Simulation summary

TlGaSSe (P3m1) | r²SCAN+D3(BJ) | mean atomic volume 26 A^3/atom
CaZrP2O8 (C2/m) | SevenNet-0 (machine-learned potential) | mean atomic volume 14 A^3/atom
SrLaCu2Ge12 (I4/mmm), -1% biaxial strain in the (100) plane | GGA-PBEsol | mean atomic volume 20 A^3/atom
Ba$_{2}$PdS (R$\bar{3}$m) | HSE | mean atomic volume 34 A^3/atom